DFT results

| formula | space group | case | functional | volume per atom [Å3/atom] |
|---|---|---|---|---|
| Ge₂Sc₂Te₅ | P3̄m1 | +2% axial strain in the [11̄00] direction | rVV10 | 30.1 |